Calculated properties

According to r2SCAN, C2NaSi (F-43m) has a heat of formation of 0.5 eV per atom.
At the r2SCAN level, Li2Zr2Rh2TlBi (I-42d) shows a heat of formation of -0.6 eV per atom.
At the HSE06+D3 level, sulfurous anhydride (Imm2) shows a heat of formation of -1.0 eV per atom.
At the r2SCAN level, Al13Mg3O2 (P-3m1) shows a heat of formation of -0.6 eV per atom.
At the r2SCAN level, N2WZr2 (P4/nmm) shows a heat of formation of -1.5 eV per atom.
According to r2SCAN, Ca2NaO4Sc (Cmmm) has a heat of formation of -3.2 eV per atom.
At the r2SCAN level, ScCoB2 (Cmcm) shows a heat of formation of -0.6 eV per atom.
According to HSE06+D3, AsTeI (R3m) has a heat of formation of -0.1 eV per atom.